First-principles data

When undoped InGaP2 (phase not stated) is measured, the band gap is 1.8 eV. We ran r²SCAN on P(In)[0] in InGaP2 [P3m1, #156] (36 atoms per supercell) and found that its calculated widest band gap in the vicinity of the Fermi level is 0.401 eV and its calculated energy separation between the highest filled and lowest empty states is 0.248 eV. We ran GGA-PBEsol on TiSiN2O [Cc, #9] and found that its calculated minimum direct band gap is 2.515 eV.